Computed values

Compound; Symmetry; Method; Wavenumber ν̃ of the most intense IR line [cm^-1]; Absolute infrared intensity of the most intense band [km/mol]; Total integrated IR intensity [km/mol]; ωLO,max [cm^-1]
Na6O9S2; No. 225; r²SCAN; 1132; 3818; 6011; 1191